Simulation summary

r2SCAN run on ferroelectric LiNbO3 in R3c, Mg on Nb's site finished: closest magnesium–oxygen distance, charge state +2 = 1.86 angstrom, magnitude of the Mg displacement from its lattice site for defect charge +2 = 0.72 angstrom, closest magnesium–oxygen distance, charge state +1 = 1.90 angstrom, magnitude of the Mg displacement from its lattice site for defect charge +1 = 0.56 angstrom, closest magnesium–oxygen distance, charge state -3 = 2.03 angstrom, magnitude of the Mg displacement from its lattice site for defect charge -3 = 0.08 angstrom
r2SCAN with HSE06 band edges run on anatase TiO2, substitutional Ag on the Ti site, μi = μi(pure element) for every species (remark: not checked against measurements) finished: defect formation energy with EF halfway between the VBM and CBM = 11.85 eV, stable charge state q at midgap EF = -1 e
RPBE-D3//r2SCAN+rVV10 run on ZrCl4 on aminated monoclinic-phase HfO2(001), 3.8 μ₂-NH2 and 3.8 μ₂-OH per nm², molecular adsorption, coverage 0.95 nm⁻² (remark: not checked against measurements; the surface is metastable, as it has a lower form) finished: binding energy to the surface (negative if bound) = -1.81 eV
HSE06 run on interstitial hydrogen close to the interface of SiO2 with the (001) face of silicon (model 3), d = 8.3 Å into Si from interface 1, 2-fold Si coordination for q = +1, 1-fold for q = -1 (remark: one site in one model) finished: total spin magnetization in charge state +1 = 0.00 μ_B, shortest interatomic distance from the H atom to a bonded neighbour, Si, charge state +1 = 1.589 angstrom, atomic charge of H in the intrinsic atomic orbital basis, charge state +1 = -0.13 e
ωB97M-V//ωB97X-D3(BJ) run on gas-phase dissociative electron attachment e⁻ + Cu(NMe2)2 → Cu(NMe2) + NMe2⁻ (remark: not checked against measurements) finished: minimum energy thermochemically required for the reaction at 0 K = 1.98 eV
CCSD(T) with measured sublimation enthalpies and rev-vdW-DF2's formation energy of the solid run on reaction Ti(CH3)2Cp2(g) + 2 SiH4(g) → TiSi2(s) + 6 C2H4(g) finished: ΔH_rxn(298 K) = 0.49 eV
ωB97M-V//ωB97X-D3(BJ) run on gas-phase dissociation Ru(acac)(cod) → Ru(cod) + acac, acac: acetylacetonato, cod: 1,5-cyclooctadiene (remark: not checked against measurements) finished: energy required to break the bond at T = 0 K = 4.26 eV
r2SCAN+rVV10 run on Si0.5Ge0.5(100) with Si–OH and Ge–H on every dimer, alternating sides along the dimer row, Hf atom (in C6H18HfN3; bonded to 3 N, and to O of the surface) of the adsorbed product of the step O-H* + Hf(NMe2)4 → O-Hf(NMe2)3* + HNMe2, adsorbate coverage of 0.82 per nm² (remark: one random arrangement of the alloy; the product may have lower forms) finished: min. Hf-N bond distance = 2.01 angstrom, maximum Hf–N bond length = 2.02 angstrom, Hf–O bond length to the surface = 1.98 angstrom, height relative to the topmost heavy atom of the surface before adsorption = 1.9 angstrom
r2SCAN+rVV10 on rescaled PBEsol geometries run on MoSi2, [3-31] step on the (110) surface, C11b structure, unreconstructed, one layer high, from the vicinal (2 1 -3) surface with terraces 3.4 Å wide (remark: such dipoles came out smaller than the few measured ones) finished: step dipole moment per repeat unit (positive when it reduces the work function) = -0.061 D
r2SCAN run on N_O defect in a-In-Zn-O (In/Zn = 5/1), oxygen site, original nearest neighbors: Zn 1.90 Å, In 2.09 Å, In 2.22 Å (remark: a learned potential made the glass; not checked against measurements, and a related check on crystals missed; the RPA puts such levels lower in energy; one site in one model; in a larger cell the conduction band may take its electrons) finished: (+/−) CTL below the CBM = -0.45 eV
LAK with a full core hole on r2SCAN geometries run on amorphous In-Zn-O with In:Zn = 1:1, O atom (neighbours Zn at 1.91 Å (which has 4 O), Zn at 1.93 Å (3 O), In at 2.19 Å (5 O), In at 2.41 Å (6 O); 3.43 Å from the defect) at an O vacancy (charge +2; the missing O was bonded to 2 In and 1 Zn; nearest metals In at 2.0 Å, In at 2.1 Å, Zn at 2.8 Å, Zn at 3.3 Å and Zn at 3.5 Å), broadening = 1 eV, energy calibrated to expt. ZnO peak (remark: such values missed their lab check; a learned potential made the glass) finished: O K-edge XANES onset energy at σ = 0.25 Mb = 531.55 eV, O K-edge XAS centroid (528–548 eV) = 538.30 eV, E_peak (O K-edge XAS, peak 1 of 4) = 533.6 eV, O K-edge NEXAFS peak energy (2nd peak out of 4) = 539.2 eV, O K-edge XAS peak energy E_peak (3rd of 4) = 542.2 eV, energy position of peak 4 of 4 in the O K-edge X-ray absorption near-edge structure = 544.0 eV
r2SCAN+rVV10 run on β-Si3N4(0001) with 6.0 NH2 and 6.0 NH per nm², band of the antisymmetric Mo-C stretch of C bonded to Mo and O (mixed with the skeletal bend at C bonded to Mo and O; 2 modes per cell) at the reacting site after the step Mo(CO)6 → Mo(CO)5* + CO, 1.5 nm² cell (remark: such values missed their lab check in r2SCAN+rVV10; the product may have lower forms) finished: harmonic vibrational frequency of the band's lowest mode = 398 cm^-1, ν̃_harm of the band's highest-wavenumber component = 417 cm^-1
LDA run on SrTiO3 (perovskite, 4 f.u.) with Al-for-Ti substitution (×1) and interstitial H (×1), lowest-energy config. found, stress = 0, SG P1, pseudocubic a ≤ b ≤ c, single domain, 0 K, const. strain (remark: the same calculation in r2SCAN+rVV10 missed its lab check; the cell is polar, so this may be a frozen ferroelectric's response; omits the quantum motion that keeps real SrTiO3 non-polar) finished: Tr(ε_static)/3 = 100, static dielectric constant along a = 43.4, static dielectric tensor component εbb = 186, static permittivity parallel to the c axis = 70.8
PBE0-D3(BJ) run on gaseous AlBr3(thf), thf: tetrahydrofuran finished: minimum Al-Br distance from the central atom to a ligand = 2.267 angstrom, max. Al-Br bond length (central atom to ligand) = 2.282 angstrom, Al-O bond length (central atom to ligand) = 1.889 angstrom, q_IAO of the central Al = 0.82 e, q_Bader(Al), central atom = 2.39 e
r2SCAN+rVV10 run on otherwise passivated Si(110):H surface, reaction BH2* + H* → BH* + H2(g) (elimination from an adsorbed fragment; the group's H leaves with the other site's H, and its B atom bonds to that site) at two bonded surface atoms (Si-BH2 and Si-H), simulation box cross-sectional area: 1.25 nm2 (remark: its k-points omit Γ, so the gap may be too wide) finished: top of the slab's occupied states referenced to vacuum before the step = -5.33 eV, E_LUMO of the slab vs. vacuum (before the step) = -3.48 eV, top of the slab's occupied states referenced to vacuum after the step once any gaseous product has left = -5.14 eV, vacuum-aligned lowest empty level of the slab after reaction and purge of any gaseous product = -3.59 eV
r2SCAN on HSE06 geometries run on ordered Hf0.5Zr0.5O2 in Pc, substitutional Ga on the Hf site, polar orthorhombic phase, Hf and Zr in alternate (001) planes, charge -2, spin 1/2, about C1 symmetry, nucleus: O with 2 Zr at 2.11 to 2.17 Å, 1 Hf at 2.18 Å and 1 Ga at 2.28 Å, 2.28 Å from the atom with the most spin (remark: this charge is never the stable one) finished: e²qQ/h for ¹⁷O = 0.78 MHz, N↑ − N↓ in the atom's Voronoi cell = 0.055 electrons